Calculated properties

## Hf$_3$BSe$_3$ (P2$_1$/m, No. 11)
r2SCAN results
volume: 20 Å³/atom

## CaNi$_4$B$_4$ (P4$_2$/n, No. 86)
r2SCAN results
volume: 10 Å³/atom

## Ca4Pt3Ag (R-3m)
r2SCAN results
volume: 22 Å³/atom

## YRhPt2 (P4/mmm)
r2SCAN results
volume: 17 Å³/atom

## NaLi$_3$Ni$_4$F$_{12}$ (Im$\bar{3}$, No. 204)
r2SCAN+U results
volume: 10 Å³/atom

## Tm$_2$(CO$_3$)$_3$ (I2$_1$3, No. 199)
r2SCAN results
volume: 13 Å³/atom

## Sr$_2$ZnAl$_3$ (Cm, No. 8)
r2SCAN results
volume: 25 Å³/atom

## Ba$_2$LuUO$_6$ (I4/m, No. 87)
r2SCAN+U results
volume: 16 Å³/atom

## YWMnSi$_2$ (I$\bar{4}$m2, No. 119)
r2SCAN results
volume: 17 Å³/atom

## Mg$_4$Co$_7$P$_6$ (Im$\bar{3}$m, No. 229)
r2SCAN results
volume: 12 Å³/atom

## TlSnBr$_2$F (P2$_1$/m, No. 11)
r2SCAN+rVV10 results
volume: 27 Å³/atom

## CaRhIr (Imma)
r2SCAN results
volume: 18 Å³/atom

## Cu$_3$Mo$_4$O$_{12}$ (R$\bar{3}$, No. 148)
r2SCAN+U results
volume: 11 Å³/atom

## jagüéite (Cu$_2$Pd$_3$Se$_4$)
r2SCAN results
volume: 18 Å³/atom

## Y$_2$CuZn$_2$ (Immm, No. 71)
r2SCAN results
volume: 20 Å³/atom

## C12H16BrFN2Pd (P-1)
r2SCAN+rVV10 results
volume: 10 Å³/atom

## Zr$_3$FeIr$_2$ZnAl$_2$ (Amm2, No. 38)
r2SCAN results
volume: 17 Å³/atom

## MgGa$_2$F$_6$ (C2/c, No. 15)
r2SCAN results
volume: 15 Å³/atom

## Ca$_3$Ru (Cmcm, No. 63)
r2SCAN+rVV10 results
volume: 29 Å³/atom

## Li5ThO5 (C2/m)
r2SCAN results
volume: 12 Å³/atom

## ScHfFeIr (F$\bar{4}$3m, No. 216)
r2SCAN results
volume: 16 Å³/atom

## LaMg2InSi (I4mm)
r2SCAN results
volume: 24 Å³/atom

## YFe$_2$P$_2$ (I4/mmm, No. 139)
r2SCAN results
volume: 14 Å³/atom

## NpCo$_2$Ge$_2$ (I4/mmm, No. 139)
r2SCAN results
volume: 16 Å³/atom

## IrCu$_3$Al$_6$ (P3m1, No. 156)
r2SCAN results
volume: 15 Å³/atom

## La$_{13}$Ga$_2$ (P$\bar{1}$, No. 2)
r2SCAN results
volume: 35 Å³/atom

## SrZnIn (Pnma, No. 62)
r2SCAN results
volume: 26 Å³/atom

## TlCaTaS4 (P21/m)
r2SCAN+rVV10 results
volume: 27 Å³/atom

## Rb5SmO4 (Pmmn)
r2SCAN+rVV10 results
volume: 25 Å³/atom

## Fe2Rh3Zn (P4/mmm)
r2SCAN results
volume: 13 Å³/atom

## CsGeBrF$_2$ (P2$_1$/m, No. 11)
r2SCAN+rVV10 results
volume: 27 Å³/atom

## Ti$_2$Ge (I4/mmm, No. 139)
r2SCAN results
volume: 16 Å³/atom